Calculated properties

LaY4Te5 in Immm was studied in r²SCAN+rVV10, where its heat of formation equals -1.6 eV per atom.
CsTl2PuI6 in P1 was studied in r²SCAN+rVV10, where its m_e* (DOS) equals 19 mₑ, its N_c at 300 K equals 2e+21 cm^-3, its energy offset of the next same-spin conduction band equals 0.01 eV, its separation between the spin-up and spin-down conduction band minima equals 0.00 eV, its m*_DOS,h equals 16 mₑ and its effective density of states for holes at T = 300 K equals 1.6e+21 cm^-3.
Within r²SCAN+rVV10, Rh3Te8 in R-3 is found to have a R at λ = 450 nm of 53 %, a R at λ = 550 nm of 50 %, a R at λ = 633 nm of 50 % and a R at λ = 650 nm of 50 %.
AlCrO4 in Cmmm was studied in r²SCAN+U, where its color coordinate L* equals 49, its CIELAB a* equals 27, its CIELAB b* equals -4 and its chroma in the CIE L*a*b* colour space equals 27.
The 121Sb Mössbauer spectrum of Sc4BiSbSe2 in P2/m was studied in r2SCAN, where its δ_IS (Sb, rel. to InSb) equals 1.51 mm/s, its quadrupolar coupling constant at the Sb nucleus equals 0.20 mm/s, its principal component of the electric field gradient at the antimony site equals -0.45 ×10²¹ V/m² and its η_Q(Sb) equals 0.50.
V3Cr8Al in P3m1 was studied in r2SCAN, where its unscreened Drude ħω_p equals 2.76 eV, its minimum unscreened plasma energy over polarizations equals 1.95 eV, its energy of the lowest plasmon mode equals 21.31 eV, its solar absorptivity of the opaque material equals 36 %, its luminous transmittance of a 10 nm thick film equals 10 % and its width of the energy range where the principal components of Re ε differ in sign equals 0.00 eV.
Within r2SCAN, Zr6MoBi2 in P-62m is found to have a heat of formation of -0.3 eV per atom.
CaMgRh in P-62m was studied in r2SCAN, where its partial DOS of Ca 3d states at E_F per eV and Ca atom equals 0.28 and its partial DOS of Rh 4d states at E_F per eV and Rh atom equals 0.34.
C38H30CuN4O4 in P-1 was studied in r²SCAN+rVV10, where its effective density of states for holes at T = 300 K equals 6.9e+20 cm^-3, its energy separation to the next valence band of the same spin equals 0.26 eV and its depth of the opposite-spin valence-band top below the VBM equals 0.21 eV.
Within r2SCAN, CaMgZn2Ga2 in P-3m1 is found to have a principal component of the electric field gradient at the calcium site of -0.06 ×10²¹ V/m², a η_Q(Ca) of 0.00, a magnitude of C_Q(Ca) of 0.062 MHz, a highest Ca NQR frequency of 0.013 MHz, a principal component of the electric field gradient at the magnesium site of 0.14 ×10²¹ V/m² and a η_Q(Mg) of 0.00.
InWO2 in C2/m was studied in r²SCAN+U, where its volume equals 15 A^3/atom.
YHfCo4 in F-43m was studied in r2SCAN, where its imaginary part of the dielectric constant due to interband transitions at 3 eV equals 18 and its imaginary part of the dielectric constant due to interband transitions at 5 eV equals 6.3.
UCoGa in P-62m was studied in r2SCAN, where its density of states at the Fermi level equals 0.68 per eV per atom.
Within r²SCAN+rVV10, LiTlAgBr3 in P21/m is found to have an average atomic basin volume of lithium from Bader analysis of 4.1 Å³, an average atomic basin volume of thallium from Bader analysis of 30.4 Å³, an average atomic basin volume of silver from Bader analysis of 20.3 Å³ and an average atomic basin volume of bromine from Bader analysis of 36.0 Å³.
Within r2SCAN, In2GaSn3 in C2/m is found to have an imaginary part of the dielectric constant due to interband transitions at 3 eV of 3.8 and an imaginary part of the dielectric constant due to interband transitions at 5 eV of 3.4.
Within HSE06, BaCuSiTe3 in Pc is found to have a computed band-gap energy of 2.1 eV. When BaCuSiTe3 (monoclinic) is measured, the band gap is 1.65 eV.
Ni7AlAs2 in I4/mmm was studied in r2SCAN, where its real relative permittivity (n² − k²) at 633 nm equals -9.6 and its imaginary relative permittivity (2nk) at 633 nm equals 19.
Ca5YS6 in C2/m was studied in r2SCAN, where its G-modulus equals 46.9 GPa, its Young's modulus (Y) equals 114 GPa, its Poisson's ratio equals 0.22, its mass density equals 2.95 g cm⁻³, its B equals 67.1 GPa and its universal anisotropy index A^U equals 0.40.
C18H28CuN6O10 in P-1 was studied in r²SCAN+rVV10, where its energy separation between the spin-up and spin-down valence band maxima equals 0.50 eV and its fully spin-polarised energy range at the bottom of the conduction band equals 0.00 eV.
Within r2SCAN, Na8SnSi6O18 in R-3m is found to have a principal component of the electric field gradient at the tin site of -1.62 ×10²¹ V/m², a η_Q(Sn) of 0.00, a principal component of the electric field gradient at the silicon site of -4.30 ×10²¹ V/m² and a η_Q(Si) of 0.62.
Within r²SCAN+rVV10, Ag2AuAsSe4 in I-4 is found to have an average atomic basin volume of silver from Bader analysis of 23.4 Å³, an average atomic basin volume of gold from Bader analysis of 26.6 Å³, an average atomic basin volume of arsenic from Bader analysis of 19.1 Å³ and an average atomic basin volume of selenium from Bader analysis of 27.9 Å³.
Mn2FeB2 in P4/mbm was studied in r2SCAN, where its real relative permittivity (n² − k²) at 633 nm equals -5.6 and its imaginary relative permittivity (2nk) at 633 nm equals 23.
RbFePaO4 in Imma was studied in r²SCAN+U, where its total magnetic moment per atom equals 0.0 μ_B/atom.
Within r2SCAN, SrEuZrTiO6 in F-43m is found to have a 5d orbital population per Eu atom (occupied states) of 0.8, a band center ε_5d − E_F of occupied Eu states of -5.33 eV, a 4f orbital population per Eu atom (occupied states) of 6.9, a band center ε_4f − E_F of occupied Eu states of -0.16 eV, a 4d orbital population per Zr atom (occupied states) of 1.8 and a band center ε_4d − E_F of occupied Zr states of -6.11 eV.